| Crystal | Space group | System | Method | Remark | Result |
|---|---|---|---|---|---|
| rhombohedral CdGa4As4S | R3m, no. 160 | - | r²SCAN+rVV10 | - | bulk modulus K 72 GPa |
| tetragonal BiIn4Te3 | I4/mmm, no. 139 | wavelength: 633, thickness: 10 | r²SCAN+rVV10 | - | CIE b* -7; chroma in the L*a*b* color space 7; solar absorptivity of a planar surface 40 %; daylight transmittance at a film thickness of 10 nm 20 %; photon-energy span of the hyperbolic band 0.00 eV; polarization contrast in reflectance at 633 nm 1 points |
| monoclinic ordered ZnTe0.5S0.5 | Cm, no. 8 | - | Boltzmann equation in r²SCAN+rVV10 | - | relative coherence contribution to the lattice thermal conductivity at 300 K (BTE, r2SCAN) 0.84 %; max-to-min anisotropy ratio of the phonon thermal conductivity at 300 K from r²SCAN BTE calculations 1.29; lattice thermal conductivity along the least conductive direction at 300 K (BTE, r2SCAN) 9.69 W/m-K; ⟨Γ/ω⟩ (phonon BTE, r2SCAN, 300 K) 1.50 %; average lattice thermal conductivity at 300 K from the Boltzmann transport equation with r2SCAN 11.03 W/m-K |
| orthorhombic Sc3AgS (111) surface | Pnma, no. 62 | - | DFT (r2SCAN) | - | specific surface energy 1.24 J/m2 |
| hexagonal MgHfB4 | P6/mmm, no. 191 | - | DFT (r2SCAN) | - | formation energy -0.61 eV atom⁻¹ |
| orthorhombic copper germanium telluride | Imm2, no. 44 | - | DFT (r2SCAN) | - | net magnetization 0.00 μ_B/atom |
| Sc2MoO6 | P42/mnm | - | DFT (r2SCAN) | - | largest eigenvalue of κ_lat (r2SCAN, phonon BTE, T = 300 K) 7.31 W/m-K |
| rhombohedral Sb3Te2 (0001) surface | R-3m, no. 166 | - | DFT (r2SCAN) | - | specific surface energy 0.13 J/m2 |
| LaZrPt | P4/nmm | - | r²SCAN+D4 | - | signed spin polarisation of the current (majority +, minority −) 0.00 %; root mean square Fermi velocity 4.73 10⁵ m/s; a-axis plasma energy ħω_p 4.08 eV; plasma frequency for light polarized along b 4.08 eV; intraband plasma frequency for c-axis polarisation 4.38 eV; min. plasma freq. over all directions 4.08 eV |
| cubic CoNi7 (100) surface | Fm-3m, no. 225 | - | DFT (r2SCAN) | - | specific surface energy 2.54 J/m2 |
| α-magnesium silver antimonide | - | - | DFT (r2SCAN) | - | formation energy -0.26 eV atom⁻¹ |
| olivine MnFeSiO4 | - | temperature: 300 | r²SCAN+U | without scattering by spins | largest eigenvalue of κ_lat (r2SCAN+U, phonon BTE, T = 300 K) 4.45 W/m-K; average lattice thermal conductivity of the isotopically pure crystal at 300 K (BTE, r2SCAN+U) 3.60 W/m-K; κ_ph,a (300 K, r2SCAN+U BTE) 2.22 W/m-K; b-axis κ_L at 300 K from the phonon BTE with r2SCAN+U 4.45 W/m-K; phonon thermal conductivity in the c direction at 300 K from the BTE with r2SCAN+U force constants 4.09 W/m-K |
| trigonal MgZr5N6 | P-3m1, no. 164 | - | r²SCAN+rVV10 | - | polarization contrast in reflectance at 633 nm 4 points |
| cubic ordered In0.75Al0.25P | P-43m, no. 215 | bands: hse06, direction: fastest, kelvin: 600, field: 100, length: 50, height: 0.72 | ensemble Monte Carlo (on r²SCAN's valleys corrected by HSE06, with an input set by hand) | with an input chosen by hand | peak electron drift velocity at 600 K 1.28 10⁷ cm/s; applied field at 600 K needed to bring electrons to 90% of their highest drift velocity 22 kV/cm; field E_p at the maximum of the 600 K electron velocity-field curve 33 kV/cm; (v_peak − v_d(2E_peak))/v_peak for electrons at 600 K 26 %; electron drift velocity v_d (E = 100 kV/cm, T = 600 K) 0.73 10⁷ cm/s; average electron energy at 100 kV/cm and 600 K 0.696 eV |
| orthorhombic CdSi2O5 | Pbam, no. 55 | - | DD-RSH-CAM with spin-orbit coupling | - | calculated difference between the lowest direct and fundamental band gaps (E_dir − E_g) in DD-RSH-CAM 0.05 eV |
| orthorhombic Ho2Pt8B (140) surface | Amm2, no. 38 | - | DFT (r2SCAN) | - | specific surface energy 1.58 J/m2 |
| tetragonal TaMoN | P4/nmm, no. 129 | - | DFT (r2SCAN) | - | ratio of the two largest principal plasma energies (smaller/larger) 1; solar absorptivity of a planar surface 43 %; daylight transmittance at a film thickness of 200 nm 0.00 %; localised surface plasmon Q factor (−ε_1/ε_2) for 555 nm light 0.00; reflectivity R(λ = 555 nm) 55 %; polarization contrast in reflectance at 555 nm 0 points |
| monoclinic K2BeO2 | P2_1/c, no. 14 | - | r²SCAN, without spin-orbit coupling, over all directions | - | electron effective mass m* 0.48 m₀ |
| monoclinic CsK2SnTe3 | P2_1/c, no. 14 | - | r²SCAN+rVV10 | - | V/N 41.8 Å3/atom |
| monoclinic Cu2HgSiTe2S2 | C2, no. 5 | - | r²SCAN+rVV10 | - | bulk modulus K 67 GPa |
| HoAlO3 | Pm-3m | - | DFT (r2SCAN) | - | density ρ 8.07 g/cm^3; E_hull (compound itself excluded from the hull) 149 meV atom⁻¹ |
| orthorhombic HfRhPd4 | Cmmm, no. 65 | - | DFT (r2SCAN) | - | G 77 GPa; modulus of elasticity in tension 204 GPa |
| orthorhombic beryllium silicon nitride | - | temperature: 500 | Boltzmann equation in r²SCAN | - | average lattice thermal conductivity at 500 K from the Boltzmann transport equation with r2SCAN 66.48 W/m-K; lattice thermal conductivity along the least conductive direction at 500 K (BTE, r2SCAN) 63.83 W/m-K; max-to-min anisotropy ratio of the phonon thermal conductivity at 500 K from r²SCAN BTE calculations 1.08; ⟨Γ/ω⟩ (phonon BTE, r2SCAN, 500 K) 0.37 %; relative coherence contribution to the lattice thermal conductivity at 500 K (BTE, r2SCAN) 0.75 % |
| orthorhombic indium titanate | Pnma, no. 62 | - | HSE06, of the electrons alone, at long wavelengths | - | refraction index 2.138; optical anisotropy Δn 0.118 |